At the r²SCAN level, L10 PtZn (P4/mmm) shows a density of 15.29 g/cm³, an E_compound − E_competing phases of -79 meV per atom, a cohesive energy of 4.21 eV atom⁻¹ and a D(EF) of 0.21 per eV per atom.